{"formula": "amorphous SiO2 after drying, with 1.4 free OH/nm² and exposed, strained Si centers", "case": "C atom (in C5HF6O2; bonded to O and 2 C; one of 2 alike) of reacted hexafluoroacetylacetone (enol) (split into C5HF6O2 (on Si) and H (on O)), 0.69 nm⁻² coverage", "xc": "PBEsol ΔSCF on r²SCAN+rVV10 geometries", "remark": "its lab check passed, but had no case like this; one small patch, and a learned potential made the glass; the surface is metastable, as it has a lower form; other products may be lower", "C 1s XPS peak position on a binding-energy scale zeroed at the adsorbate-free surface's vacuum level and calibrated with one measured line [eV]": 293.65}